Computed values

Calculations on a surface Ru atom (bonded to 9 Ru, and to Al of the adsorbate; level with the adsorbate-free surface's top heavy atom; one of 3 alike) beside reacted AlMe2Cl (split into CH3Al (on Ru), CH3 (on Ru) and Cl (on Ru)) on bare Ru(0001) (coverage 0.99 per nm²) with RPBE ΔSCF on r²SCAN+rVV10 geometries (remark: its lab check passed, but had no case like this; other products may be lower) yield a Ru 3d5/2 binding energy (referenced to the Fermi level, calibrated to one measured line) of 279.61 eV and a Ru 3d5/2 chemical shift referenced to the substrate's own Ru 3d5/2 line of -0.39 eV.
With r²SCAN with semicore states, we obtain for an O atom (bonded to 1 In and 2 Ga at 1.79 to 2.14 Å) in amorphous In-Ga-Zn oxide (In:Ga:Zn = 2:3:1) (defect-free, quenched sample 2) (remark: such values missed their lab check; a learned potential made the glass) a ¹⁷O quadrupolar coupling constant C_Q of 5.57 MHz.
With r²SCAN-D4/SMD//B3LYP-D4, we obtain for the hydrolysis of the Si–F bond of Si(OH)2F-F in water (3 additional explicit water molecules, pure water, associative mechanism) (remark: this method missed its lab check) a ΔG‡ at 25 °C (maximum rise in G from the reactants or any prior minimum) of 37.8 kJ mol⁻¹ and a common logarithm of the transition-state theory (TST) rate per bond per second in pure water at 25 °C of 6.2.
With LAK on r²SCAN geometries, we obtain for an In atom (bonded to 6 O; 3.59 Å from the defect) at an O vacancy holding one H (charge -1; as H on metal; the missing O was bonded to 3 In and 1 Ga; nearest metals Zn at 1.4 Å, In at 1.8 Å, In at 2.3 Å, Ga at 3.0 Å and Ga at 3.5 Å) in amorphous InGaZnO4 of low density (5.53 g/cm³) (remark: such values missed their lab check, which had only other elements; a learned potential made the glass; metals trap two of the electrons, and in HSE06 such forms are almost never as stable as charge +1; includes a lasting rearrangement of the glass) a ¹¹⁵In quadrupolar coupling constant C_Q of -123 MHz.
With HSE, we obtain for nitrogen substituted for oxygen in a stack of orthorhombic Hf0.5Zr0.5O2 sandwiched between tungsten (001) electrodes (in orthorhombic Hf0.5Zr0.5O2, 9.0 Å from the outermost electrode plane at interface 2, site coordinated by 1 Hf and 2 Zr, 7.5×10¹³ cm⁻²) (remark: one site in one model; includes a wider rearrangement of the stack; not checked against measurements) a defect formation energy for electrons exchanged with the electrode Fermi level, with respect to N2 and O2 molecules of 3.47 eV.
With ωB97M-V//PBE0-D3(BJ), we obtain for the gas-phase reaction Al(EtCp)(CH3)2 → Al(CH3)2 + EtCp (remark: not checked against measurements) a reaction enthalpy at 298 K of 339.9 kJ mol⁻¹.
Calculations on the gas-phase ion-pair formation e⁻ + Ag(PMe3) → Ag⁻ + PMe3⁺ + e⁻ with ωB97M-V//ωB97X-D3(BJ) (remark: not checked against measurements) yield a 0 K thermochemical threshold energy of 7.17 eV.
Calculations on the etch step (*Si)2(*SiH)SiH + HBr(g) → (*Si)2(*SiH)SiBr + H2(g) (HBr replacing H) on (2×1)-reconstructed Si(100) carrying one H on every dimer atom (surface area of 1.18 nm² per cell) with transition-state theory on ωB97M-V//r²SCAN+rVV10 with a CCSD(T) cluster correction (remark: r2SCAN+rVV10 missed its lab check on barriers) yield a log10 of the rate of passing over the activation barrier in s⁻¹ per available site, gas reactant at 1 Torr, 25 °C of -17.1, a log10 of the rate of passing over the activation barrier in s⁻¹ per available site, gas reactant at 1 Torr, 250 °C of -8.4, a log10 of the rate of passing over the activation barrier in s⁻¹ per available site, gas reactant at 1 Torr, 600 °C of -3.7, a log10 of the first-order rate constant in s⁻¹ for reaction of the adsorbed reactant at 25 °C of -10.5 and a log10 of the first-order rate constant in s⁻¹ for reaction of the adsorbed reactant at 250 °C of -0.7.
Calculations on an In atom (neighbours O at 2.06, 2.18, 2.21, 2.34 and 2.52 Å; H at 1.76 Å; nearest metal Ga at 3.25 Å; 1.76 Å from the defect) at interstitial H (charge -1; as H on metal; nearest metals In at 1.8 Å, In at 2.2 Å, Ga at 2.3 Å, In at 2.6 Å and Ga at 3.5 Å) in amorphous oxide of In and Ga in the atomic ratio 2:1 with HSE06 ΔSCF on r²SCAN geometries (remark: not checked against measurements; a learned potential made the glass; usually not the lowest form at this charge; without the cell's charged background, about 0.2 eV higher per unit of positive charge) yield an indium 3d core-level binding energy minus its mean value in the film without defects of -0.09 eV.
With DD-RSH-CAM, we obtain for barium incorporated on the tungsten sublattice (Ba_{W}) in 2H-WSe2 a distance between Ba and its nearest neighbor Se in the -2 charge state of 2.87 angstrom and a displacement of Ba from the lattice site in charge state -2 of 0.06 angstrom.
Calculations on polar orthorhombic (Pca21) ZrO2 with S on 6.25% of the anion sites (at zero stress, Zr32O60S4 supercell without domain walls, tensor axes: 1 long axis, 3 along P (P = 0 in fluorite)) with r²SCAN+rVV10 (remark: not checked against measurements) yield a second-order elastic constant C44 of 53 GPa, a second-order elastic constant C55 of 88 GPa and a second-order elastic constant C66 of 115 GPa.
Calculations on the ligand transfer F* + SiCl4 → Cl* + SiFCl3, which hands Cl to a top Hf atom (originally bonded to 5 F and 3 O; already with 1 Cl in place of as many F) on fluorinated (-111)-oriented slab of monoclinic HfO2 with 18.3 × 10¹⁴ fluorine atoms per cm² (surface area of 1.31 nm² per cell) with HSE06-D3(BJ)//r²SCAN+rVV10 (remark: not checked against measurements; the starting surface has a lower form; the surface is metastable, as it has a lower form) yield an adsorption energy of the unreacted molecule (negative = exothermic) of -0.59 eV, a ΔE_rxn (separated reactants → separated products) of 1.06 eV, a ΔE_rxn (separated reactants → adsorbed products, before desorption) of 0.13 eV and a product desorption energy of 0.92 eV.
With rev-vdW-DF2, we obtain for rock-salt ScP (space group No. 225) (remark: not checked against measurements) a free energy of formation from the elements (solid Sc + black phosphorus) at 200 °C, harmonic approximation of -1.557 eV atom⁻¹, a free energy of formation from the elements (solid Sc + black phosphorus) at 300 °C, harmonic approximation of -1.551 eV atom⁻¹ and a free energy of formation from the elements (solid Sc + black phosphorus) at 400 °C, harmonic approximation of -1.546 eV atom⁻¹.
With rev-vdW-DF2 on r²SCAN+rVV10 geometries, we obtain for one Ca atom on a free-standing pristine HfS2 monolayer with the octahedral 1T structure (remark: the same calculation in r2SCAN+rVV10 missed its lab check; may not be converged) a transition-state energy for penetration relative to the free atom of 1.40 eV.
Calculations on the etch step (*NH)2(*O)SiF + H2O(g) → (*NH)2SiF(OH) + *OH (H2O breaking the Si-O back bond; NH in place of two of the site's O neighbours) on α-cristobalite SiO2 cut along the (101) plane and hydroxylated to 4.9 Q³ Si–OH groups per nm² (simulation cell of 1.63 nm²) with r²SCAN+rVV10 yield a new Si-O bond length in the product of 1.64 angstrom and a new O-H bond length in the product of 0.98 angstrom.
Calculations on an unsupported (110) film with a thickness of 0.68 nm, made of Ir (space group No. 225) (slab of 5 atomic layers, ordered F adlayer (9.5 atoms/nm²) on the top surface) with r²SCAN (remark: not checked against measurements; magnetic here, unlike the bulk, perhaps spuriously) yield an adsorption energy per F atom relative to ½ F2 (negative = bound, no ZPE) of -2.96 eV.
With transition-state theory on r²SCAN+rVV10, we obtain for the reaction MoCl5 → MoCl4* + Cl* at a full inhibitor layer of butanethiol (bound by BuSH → C4H9S* + ½ H2; 5.9 per nm²) on bare Mo(110) surface (lateral cell area 1.54 nm², under 10 Pa of gas) (remark: not checked against measurements; each molecule is taken to wait as the bound ion; from a constrained structure, not a true saddle; the adsorbed precursor is ionized, so this holds only at about one per cell; the inhibitors move aside, over an unknown barrier; the top may be a constrained point on the way into the layer; with estimated vibrations) an Arrhenius activation energy of the surface reaction starting from the adsorbed state at 400 °C of 1.67 eV, a log10(ν / s⁻¹) of the reaction out of the adsorbed state at 400 °C of 12.4, a log10[k(400 °C)/s⁻¹] for the adsorbed precursor state reacting of -0.1 and a log10 of the forward rate per site in s⁻¹ at 400 °C, ignoring the reverse reaction of -1.0.
Calculations on CrB-type YSi with RPBE + Boltzmann transport (remark: the same calculation in r2SCAN missed its lab check) yield a ρa(373 K), phonon-limited of 96.3 μΩ cm, a phonon-limited electrical resistivity along b at 373 K of 50.7 μΩ cm, a ρph along the c axis at 373 K of 15.8 μΩ cm and an orientationally averaged phonon-limited resistivity at 373 K of 32.1 μΩ cm.
Calculations on host O atom near the interface of a-Al2O3 on a-InGaZnO4 (0.4 Å into the amorphous Al2O3 from interface 2, total charge +1, reaction: O-H → H on another O, sought towards the channel's middle) with r²SCAN + harmonic transition-state theory (remark: one path at one site in one model; only H's modes are counted, with one too many at the saddle; no tunnelling; not checked against measurements) yield a KIE (kH/kD) of the reverse reaction at 125 °C of 2.6 and a KIE (kH/kD) of the reverse reaction at 400 °C of 1.7.
With scalar-relativistic ωB97M-V, we obtain for the N + Br system (two neutral atoms in free space) (b = 0 trajectory on the lowest electronic state found, as a function of relative translational energy) (remark: not checked against measurements) a distance of closest approach at 1000 eV of 0.3987 angstrom and a distance of closest approach at 3000 eV of 0.2519 angstrom.
With rev-vdW-DF2, we obtain for Ti in place of one Si atom in the top plane of the Si-terminated Mo3Si(110) surface a vertical position of Ti above the clean surface's outermost atoms of 0.23 angstrom, a Δr(Ti) relative to the lattice site of 0.23 angstrom, a shortest d(Ti–Mo) of 2.66 angstrom, a Bader effective charge of Ti of 0.78 e and a largest host-lattice atomic displacement u_max of 0.09 angstrom.
With dielectric-dependent range-separated hybrid r²SCAN, we obtain for Mn on Zr's site in free-standing monolayer 1T-ZrS2 (remark: the defect holds the carrier little better than the perfect sheet does; such values missed their lab check) an E(0/2+) - E_VBM of 0.42 eV, an E_CBM - E(0/2+) of 2.44 eV and a charge-state transition energy E(+2/0) on the absolute vacuum scale of -7.08 eV.
Calculations on the single Shockley fault with Zhdanov notation (3,1) on (0001) in SiC (space group No. 186) (4H stacking, Zhdanov sequence taken in the direction of the Si face, stretched by 3% along the plane normal, with the work term for that stress held constant, periodic fault separation of 52 Å) with r²SCAN (remark: not checked against measurements; a shift away from the gap comes only from the repetition) yield a theoretical BGN of 0.115 eV, a valence-band offset relative to the perfect crystal (positive when the edge is higher) of -0.003 eV and a conduction band minimum relative to that of the pristine bulk of -0.118 eV.
With RPBE-D3//r²SCAN+rVV10, we obtain for NMe3 adsorbed on amorphous Si3N4 with 4.3 NH2 and 4.3 NH per nm² (0.86 intact molecules per nm²) (remark: not checked against measurements; one small patch, and a learned potential made the glass; the surface is metastable, as it has a lower form) an adsorption energy (negative if bound) of -0.56 eV.